DFT-r2SCAN gives NaTl-type LiZn [Fd3̄m] a shear modulus of 30 GPa and a Young's modulus of 74 GPa.
r²SCAN+rVV10 gives pyrochlore cadmium pyroniobate a shear modulus of 87 GPa and a Young's modulus of 223 GPa.
DFT-r2SCAN gives Ga₃PdZr₃ [Cmcm] a shear modulus of 60 GPa and a Young's modulus of 156 GPa.
DFT-r2SCAN gives Ta₂Ti [P4₂/mnm] a shear modulus of 40 GPa and a Young's modulus of 112 GPa.
DFT-r2SCAN gives C₂Ce₂Pb [C2/c] a shear modulus of 22 GPa and a Young's modulus of 59 GPa.
r²SCAN+U gives GdTiO3Cl [C2/m] a shear modulus of 43 GPa and a Young's modulus of 112 GPa.
DFT-r2SCAN predicts that Al₂CrLi₃O₆ [C2/m] has a shear modulus of 106 GPa and a Young's modulus of 258 GPa.
DFT-r2SCAN gives NiPdSi [P6̄2m] a shear modulus of 71 GPa and a Young's modulus of 191 GPa.
DFT-r2SCAN predicts that yttrium oxyhydroxide [P2₁/m] has a shear modulus of 60 GPa and a Young's modulus of 154 GPa.
DFT-r2SCAN predicts that MoOsTa₂ [Fm3̄m] has a shear modulus of 142 GPa and a Young's modulus of 364 GPa.
r²SCAN+rVV10 predicts that HfRh3B [Pm-3m] has a shear modulus of 115 GPa and a Young's modulus of 298 GPa.
r²SCAN+rVV10 gives Na₃SbTe₃ [P2₁3] a shear modulus of 10 GPa and a Young's modulus of 25 GPa.
r²SCAN+U gives Ba₃O₇Ru₂ [I4/mmm] a shear modulus of 56 GPa and a Young's modulus of 147 GPa.
DFT (LDA) gives NZnZr₃ [Cmcm] a shear modulus of 83 GPa and a Young's modulus of 210 GPa.
DFT-r2SCAN predicts that SmPt4Al6 [P-6m2] has a shear modulus of 58 GPa and a Young's modulus of 154 GPa.
DFT-r2SCAN predicts that Cd₂InLiSe₄ [Cm] has a shear modulus of 15 GPa and a Young's modulus of 39 GPa.